Simulation summary

Task: estimate the DFT-LDA result for the point defect Se_Cu^{×} (next to 1 Cu, 2 S, 2 Se and 2 Zr) in Cu2ZrSSeTe in P-1, no. 2 (24-atom supercell, referenced to the pure elements) (remark: doubtful: it includes the strain energy of another functional's geometry).
Answer: formation energy E_f 1.27 eV